Simulation summary

crystal & symmetry & theory & remark & energy of mixing from YScSe2 and YScS2 in the R3m structure [meV/atom] \\
\hline
Y2Sc2Se3S & Pm & DFT (LDA) & doubtful: it includes the strain energy of another functional's geometry & -17.34 \\